First-principles data

With rev-vdW-DF2//r2SCAN+rVV10, we obtain for the etch step (*Si)SiBr3 → *SiBr + SiBr2(g) (SiBr2 leaving) on Si(111) covered by 1 ML H (one per top Si atom) (1.15 nm² cell) (remark: r2SCAN+rVV10 missed its lab check on desorption) a reaction energy including product desorption of 1.51 eV and an E_des(product) of 0.33 eV.
With r2SCAN+rVV10, we obtain for Pca2₁ ZrO2 with 18.8% Bi on cation sites, compensated by vacancies on 4.69% of O sites (stress-free, one quasi-random Zr26Bi6O61 cell, uniform polarization reversal with oxygen crossing the cation planes, through Pbcm) (remark: a more distorted form of the stress-free polar phase is lower) a transition-state cell volume normalised by the number of cation sites of 34.69 Å^3 and a calculated band gap E_g (at the transition state) of 2.85 eV.
With HSE06 hybrid DFT, we obtain for nitrogen incorporated on the oxygen sublattice paired with nitrogen incorporated on the oxygen sublattice in monoclinic HfO2 (charge +2, spin 1, on the O site with 3 Hf at a mean 2.08 Å and the O site with 3 Hf at a mean 2.08 Å, about C1 symmetry, nucleus: Hf with 6 O at 2.06 to 2.22 Å and 1 N at 2.26 Å, 2.26 Å from the atom with the most spin) (remark: the isotropic part lacks core polarization) a principal component of A(¹⁷⁷Hf) with the smallest absolute value of 27.3 MHz, a hafnium-177 hyperfine interaction tensor eigenvalue with the middle absolute value of 27.6 MHz and a ¹⁷⁷Hf HFC principal value A_ii (greatest in magnitude) of 38.4 MHz.
Calculations on the growth-type intrinsic stacking fault (I1) on (0001) in InN in P63mc, hexagonal (with 2×10²⁰ free electrons per cm³) with r2SCAN meta-GGA (remark: not checked against measurements) yield a planar fault energy of 40.2 mJ/m².
Calculations on PhSH adsorbed on bare Cu2O(111) (coverage 0.81 per nm², intact) with HSE06-D3//r2SCAN+rVV10 (remark: not checked against measurements) yield an adsorption energy (negative if bound) of -2.03 eV.
Calculations on gaseous CuCl(CO) (name: carbonylchlorocopper) with ωB97M-V without VV10//ωB97X-D3(BJ) (remark: not checked against measurements) yield a mean static electronic polarisability of 7.79 Å^3.
With scalar-relativistic PBE0, we obtain for a free pair of neutral zirconium and cesium atoms (lowest electronic state found, head-on collision, by centre-of-mass energy) (remark: not checked against measurements) a classical turning point at 1 eV of 2.369 angstrom, a classical turning point at 3 eV of 2.163 angstrom, a classical turning point at 10 eV of 1.886 angstrom, a classical turning point at 30 eV of 1.603 angstrom, a classical turning point at 100 eV of 1.275 angstrom and a classical turning point at 300 eV of 0.979 angstrom.
Calculations on Al at a (10-12)[1-210] STGB in hcp Ru (substituting for Ru, 5.84 solute atoms per nm²) with r2SCAN meta-GGA yield a minimum Al–Ru separation of 2.54 angstrom, a shortest aluminum-aluminum distance of 2.70 angstrom, a Bader charge q_B of the Al impurity of 2.12 e and an extra boundary-normal displacement of the grains compared with the clean boundary (positive = expansion) of -0.10 angstrom.
Calculations on an In atom (bonded to 5 O; 3.64 Å from the defect) at an O vacancy (charge 0; the missing O was bonded to 1 In, 1 Ga and 1 Zn; nearest metals Ga at 1.6 Å, In at 1.8 Å, Zn at 1.9 Å, Zn at 3.1 Å and Zn at 3.1 Å) in low-density amorphous InGaZnO4 (5.53 g/cm³) with r2SCAN meta-GGA (remark: not checked against measurements; a learned potential made the glass; includes a lasting rearrangement of the glass; with the core hole its sign may differ) yield an In 1s XPS binding energy shift (initial-state approximation) referenced to the mean of all In sites in the defect-free film of -0.35 eV and an initial-state ΔBE(In 1s) vs. the same atom without the defect of -0.10 eV.
Calculations on the formation of I⁺ and SnI by cleavage of the rearranged molecular ion SnI2⁺ in the gas phase with ωB97M-V//ωB97X-D3(BJ) (remark: not checked against measurements) yield an energy of dissociation at 0 K of 4.09 eV.
With r2SCAN + T-matrix and Boltzmann transport, we obtain for lead incorporated on the carbon sublattice in 3C-SiC in F-43m, cubic (neutral, 1e20 defects/cm³) (remark: this method missed its lab check) an average phonon-defect scattering rate at 2 THz of 9.7 ns⁻¹, an average phonon-defect scattering rate at 3 THz of 1100 ns⁻¹, an average phonon-defect scattering rate at 4 THz of 120 ns⁻¹, an average phonon-defect scattering rate at 6 THz of 51 ns⁻¹, an average phonon-defect scattering rate at 8 THz of 120 ns⁻¹ and an average phonon-defect scattering rate at 12 THz of 120 ns⁻¹.
With harmonic transition-state theory on RPBE//rev-vdW-DF2, we obtain for the Al(CH3)2Cl2* + RhCl2* → Al(CH3)Cl2* + Rh(CH3)Cl2* step on the (110) surface of RhAl with mixed Al/Rh termination (remark: a lower path, on which other bonds change too, may exist) a log10 of the forward reaction rate per site in s⁻¹ at unit coverages and 200 °C of -0.8, a log10 of the forward reaction rate per site in s⁻¹ at unit coverages and 300 °C of 1.4, a log10 of the forward reaction rate per site in s⁻¹ at unit coverages and 400 °C of 3.0 and a common logarithm of the rate constant of the back reaction in s⁻¹ per site, at 300 °C and unit coverages of 0.7.